First-principles data

Task: estimate the r2SCAN+rVV10 result for the reaction HfCl4 → HfCl3* + Cl* at a full inhibitor layer of benzoic acid (bound by PhCOOH + OH* → C7H5O2* + H2O; 5.0 per nm²), less one molecule per cell, on amorphous HfO$_2$ with 6.7×10¹⁴ OH/cm² (A = 1.19 nm² per cell) (remark: one patch of a glass that a learned potential made).
Answer: r‡(Hf–O) for the reacting atoms 2.43 Å, transition-state Cl-Hf distance of the reacting pairs, shorter of the two 2.51 Å and longer reacting Cl–Hf bond distance at the saddle point 3.19 Å